[r2SCAN+rVV10] Tl3LaSb2Se6 (C2/m): theoretical least direct gap with spin-orbit coupling = 0.89 eV
[r²SCAN] TlGaGeF6 (C2): theoretical least direct gap with spin-orbit coupling = 4.58 eV
[r2SCAN+rVV10] Cs2RbNbTe4 (I-42m): theoretical least direct gap with spin-orbit coupling = 1.28 eV
[r²SCAN] NaIrCdH6 (F-43m): theoretical least direct gap with spin-orbit coupling = 3.97 eV
[r²SCAN] Rb3Sr2PaO6 (C2/m): theoretical least direct gap with spin-orbit coupling = 3.64 eV
[r²SCAN] Bi2Ge2O7 (C2/m): theoretical least direct gap with spin-orbit coupling = 2.06 eV
[r2SCAN+rVV10] AuInS2 (Ibam): theoretical least direct gap with spin-orbit coupling = 1.81 eV
[r²SCAN] KCdAu3(CN)6 (P312): theoretical least direct gap with spin-orbit coupling = 2.10 eV
[r2SCAN+rVV10] LiAcSnSe3 (P21/m): theoretical least direct gap with spin-orbit coupling = 1.68 eV
[r²SCAN] Sr2SnF8 (Cm): theoretical least direct gap with spin-orbit coupling = 5.31 eV
[r2SCAN+rVV10] Rb4IBr3 (Cmmm): theoretical least direct gap with spin-orbit coupling = 4.22 eV
[r²SCAN] TlNbV2O8 (Pnma): theoretical least direct gap with spin-orbit coupling = 2.82 eV
[r²SCAN] La2UN4 (Pbam): theoretical least direct gap with spin-orbit coupling = 1.38 eV
[r²SCAN] IrSi3P2 (P1): theoretical least direct gap with spin-orbit coupling = 0.93 eV
[r2SCAN+rVV10] KTl2CdBr5 (Cmc21): theoretical least direct gap with spin-orbit coupling = 2.96 eV
[r2SCAN+rVV10] AuGaBrCl3 (P1): theoretical least direct gap with spin-orbit coupling = 3.49 eV
[r²SCAN] LiNbRuSn (F-43m): theoretical least direct gap with spin-orbit coupling = 1.34 eV
[r2SCAN+rVV10] NaAgBiBr5 (C2/c): theoretical least direct gap with spin-orbit coupling = 2.01 eV
[r2SCAN+rVV10] NaSr2SbBr8 (P2/m): theoretical least direct gap with spin-orbit coupling = 2.73 eV
[r2SCAN+rVV10] K2NaBiSb2 (Ibam): theoretical least direct gap with spin-orbit coupling = 0.45 eV
[r2SCAN+rVV10] BaSr2SnCl8 (Pmmm): theoretical least direct gap with spin-orbit coupling = 4.02 eV
[r2SCAN+rVV10] Na2CaPbBr6 (R3): theoretical least direct gap with spin-orbit coupling = 3.51 eV
[r²SCAN] LiTlZnS2 (I-4m2): theoretical least direct gap with spin-orbit coupling = 2.06 eV
[r2SCAN+rVV10] Rb2ThBr4F2 (C2/m): theoretical least direct gap with spin-orbit coupling = 4.54 eV